gallium zinc oxide (amorphous, 5 Ga per 1 Zn), Zn atom (bonded to 4 O; 3.23 Å from the defect) at an O vacancy holding one H (charge +1; as H on metal; the missing O was bonded to 3 Ga; nearest metals Ga at 1.8 Å, Ga at 2.0 Å, Ga at 2.0 Å, Zn at 3.2 Å and Ga at 3.4 Å); r²SCAN (remark: not checked against measurements; a learned potential made the glass; includes a lasting rearrangement of the glass; without the cell's charged background, about 0.2 eV higher per unit of positive charge; with the core hole its sign may differ); Zn 1s XPS binding energy shift (initial-state approximation) referenced to the mean of all Zn sites in the defect-free film: 0.34 eV; initial-state Zn 1s core-level shift (CLS) from the same atom's binding energy in the pristine structure: 0.25 eV
a-InGaZnO₄ at a low density of 5.24 g/cm³, Zn atom (with a share of the trapped electrons; neighbours O at 1.92 and 1.94 Å; nearest metal Ga at 2.55 Å; 1.4 Å from the defect) at an O vacancy (charge 0; the missing O was bonded to 1 Ga and 2 Zn; nearest metals Zn at 1.4 Å, Zn at 1.6 Å, Ga at 1.6 Å, Zn at 3.5 Å and Ga at 3.6 Å); r²SCAN (remark: not checked against measurements; a learned potential made the glass; with the core hole its sign may differ); Zn 1s XPS binding energy shift (initial-state approximation) referenced to the mean of all Zn sites in the defect-free film: 1.01 eV; initial-state Zn 1s core-level shift (CLS) from the same atom's binding energy in the pristine structure: 1.09 eV